diamond cubic Si (Fd-3m), zirconium interstitial defect, charge 0, spin 1, about C3v symmetry, nucleus: Si with 4 Si at 2.33 to 2.35 Å, 4.54 Å from the atom with the most spin, mean of 6 alike by r2SCAN on HSE06 geometries (remark: the ground state is unsure; not fully relaxed) → net spin on the atom (in its Voronoi cell) 0.008 electrons